Simulation summary

1. beta-FeB (space group Pnma), (001) surface, 8.0 Å film: optB86b-vdW density of states within about 0.2 eV of the Fermi level 0.687 states/eV per atom, spin polarisation near the Fermi level -37.25 %, largest spin moment on one atom 1.956 μB
2. HfGa2-type TiAl2, (001) face, 18.1 Å film: DFT-PBEsol density of states within about 0.2 eV of the Fermi level 0.440 states/eV per atom